1. hafnium(III) chloride in P63/mcm, No. 193, at 1 gigapascals: DFT (LDA) atomic volume 22 Å³/atom